Calculated properties

B3LYP-D4/C-PCM run on first intermediate in the aqueous cleavage of the Si-As bond of SiF3-AsH2 (a cluster model of arsenic-doped silicon) by F⁻, 3 further explicit waters, etchant at 1 mol/L, associative path; at this point: adduct finished: silicon–arsenic separation along the bond to the leaving group = 2.377 Å